gaseous CoCp(C2H4)2, name: (cyclopentadienyl)bis(ethylene)cobalt
functional: binary-encounter-Bethe (BEB) theory on G0W0 levels//ωB97X-D3(BJ)
remark: not checked against measurements
electron-impact ionization rate coefficient (Maxwellian electrons, kT = 2 eV): 1.4e-15 m³/s
electron-impact ionization rate coefficient (Maxwellian electrons, kT = 3 eV): 8.3e-15 m³/s
electron-impact ionization rate coefficient (Maxwellian electrons, kT = 5 eV): 4.4e-14 m³/s
electron-impact ionization rate coefficient (Maxwellian electrons, kT = 10 eV): 2.1e-13 m³/s